Computed values

crystal & symmetry & method & elastic Debye temperature [K] \\
\hline
Pt3Ag2Cu2 & C2/m & DFT (PBEsol) & 255.4 \\
BiSbO₄ & Cmmm, #65 & DFT (r2SCAN) & 398.0 \\
NiTiY & Pnma, #62 & DFT (PBEsol) & 261.6 \\
Ni₄Zr₂HfGe₂Si₂ & Immm, #71 & DFT (r2SCAN) & 489.2 \\